Calculated properties

Calculations on SnPt2Se6 [No. 164] (+0.5% biaxial strain in the (0001) plane) with rVV10 (remark: without LO-TO splitting) yield a highest zone-center phonon of 224 cm-1. With DFT-HSE06, we obtain for La2NiGa [Amm2] (remark: doubtful: it includes the strain energy of another functional's geometry) a formation energy of -0.44 eV/atom. With DFT-r2SCAN, we obtain for Pt5Mg [No. 123] (on the lattice of Pt5Ag) a mean distance to the nearest neighbour of 2.781 Å and a mean distance from the Mg site to its 12 nearest neighbours of 2.783 Å. With PET-OMat-S (machine-learned potential), we obtain for Co2NiAl3 [No. 12] a bulk modulus of 152 GPa. With r²SCAN-L, we obtain for CaMg2Bi2 [No. 164] (at 1 GPa) a computed band gap of 1.00 eV. Calculations on Al5PAsSb3 [No. 160] with DFT-r2SCAN yield a density of 3.838 g/cm³, a mean distance to the nearest neighbour of 2.519 Å, a lattice constant a of 4.197 Å, a lattice constant c of 51.56 Å and a mean distance from the Al site to its 4 nearest neighbours of 2.575 Å. Calculations on Ga5AlPN5 [No. 156] with DFT-HSE06 yield a density of states within about 0.4 eV of the Fermi level of 0.031 states/eV per atom. With DFT-r2SCAN, we obtain for Y2NiN2 [No. 139] a formation energy of -1.49 eV/atom.